Simulation summary

We ran VASP (PBEsol) on GaSe:Cd ([Cd] = 10^15.3 cm⁻³, growth temperature 500 °C, anion share 1) and found that its common logarithm of the number of holes per cubic centimeter is 15.29, its EA − EV is 0.0635 eV, its log10 of the compensating charge concentration in cm⁻³ is 13.68, its log₁₀ of the solubility C_sol in cm⁻³ is 16.75 and its chemical potential excess over saturation is -0.229 eV.
When SnSe:Na ([Na] = 10^18.65 cm⁻³, growth temperature 300 °C, anion share 1) is calculated with HSE (33% exact exchange) defect energies in mass action, the common logarithm of the number of holes per cubic centimeter is 18.65, the log10 of the compensating charge concentration in cm⁻³ is 12.84, the log₁₀ of the solubility C_sol in cm⁻³ is 18.76 and the chemical potential excess over saturation is -0.0255 eV.
When CuGaSe₂:Be ([Be] = 10^16 cm⁻³, growth temperature 950 °C, anion share 1, Cu share 0.83) is calculated with HSE (33% exact exchange) defect energies with mass action, the common logarithm of the number of holes per cubic centimeter is 19.62, the log10 of the compensating charge concentration in cm⁻³ is 17.65 and the chemical potential excess over saturation is -1.15 eV.
We ran our DFT code (r2SCAN) on GaSb:Be ([Be] = 10^20.04 cm⁻³, growth temperature 700 °C, anion share 1) and found that its common logarithm of the number of holes per cubic centimeter is 20.04, its log₁₀ of the solubility C_sol in cm⁻³ is 20.65 and its chemical potential excess over saturation is -0.410 eV.
When AlAs with 40% GaAs, doped with 10^15.4 cm⁻³ Be, grown at 600 °C with anion share 0.5 and 10^−1 bar of hydrogen, annealed at 450 °C is calculated with our DFT code (r2SCAN), the common logarithm of the number of holes per cubic centimeter is 15.40 and the chemical potential excess over saturation is -1.15 eV.
We ran HSE06 defect energies in mass action on a 4H-SiC crystal grown in hydrogen (10^−4 bar, 1600 °C, anion share 1) with Al incorporated at 10^18.35 cm⁻³ and then heat-treated at 1600 °C (remark: hydrogen from H2 or its compound with the anion, whichever gives it the lower chemical potential) and found that its common logarithm of the number of holes per cubic centimeter is 17.30, its log10 of the compensating charge concentration in cm⁻³ is 12.67, its log₁₀ of the solubility C_sol in cm⁻³ is 19.47 and its chemical potential excess over saturation is -0.790 eV.
When boron-doped silicon with a dopant concentration of 10^20 cm⁻³, grown at 1200 °C under a hydrogen partial pressure of 10^−4 bar is calculated with VASP (PBEsol with hybrid band edges), the common logarithm of the number of holes per cubic centimeter is 20.00, the EA − EV is 0.0274 eV and the chemical potential excess over saturation is 0.0277 eV.
When Ge, doped with 10^18.9 cm⁻³ Ga, grown at 900 °C is calculated with our DFT code (r2SCAN), the common logarithm of the number of holes per cubic centimeter is 18.91, the EA − EV is 0.00847 eV and the chemical potential excess over saturation is -1.06 eV.
When ZnTe grown in a hydrogen ambient (10^−1 bar, 500 °C, anion share 0) with P at a doping level of 10^17.5 cm⁻³ and given a post-growth anneal at 450 °C is calculated with VASP (PBEsol), the common logarithm of the number of holes per cubic centimeter is 17.42 and the chemical potential excess over saturation is -0.685 eV.
We ran VASP (PBEsol with hybrid band edges) on aluminum-doped germanium grown at 800 °C with a dopant concentration of 10^20.02 cm⁻³ and found that its common logarithm of the number of holes per cubic centimeter is 20.02, its EA − EV is 0.00694 eV, its log10 of the compensating charge concentration in cm⁻³ is 13.42, its log₁₀ of the solubility C_sol in cm⁻³ is 20.35 and its chemical potential excess over saturation is -0.197 eV.
When SnS:Na ([Na] = 10^18.4 cm⁻³, growth temperature 375 °C, anion share 1) is calculated with HSE (33% exact exchange) defect energies in mass action, the common logarithm of the number of holes per cubic centimeter is 18.66, the log10 of the compensating charge concentration in cm⁻³ is 12.18, the log₁₀ of the solubility C_sol in cm⁻³ is 19.35 and the chemical potential excess over saturation is -0.218 eV.
When 675 °C-annealed WS₂ with a MoS₂ content of 25% and tantalum doping of 10^20.62 cm⁻³ (growth conditions: 800 °C, anion share 1, 10^−4 bar hydrogen) is calculated with our DFT code (r2SCAN) (remark: hydrogen from H2 or its compound with the anion, whichever gives it the lower chemical potential), the common logarithm of the number of holes per cubic centimeter is 20.62 and the chemical potential excess over saturation is 0.164 eV.